Calculated properties

With DFT (LDA), we obtain for BaMgS2 (Pmmn) an E_form of -2.1 eV per atom.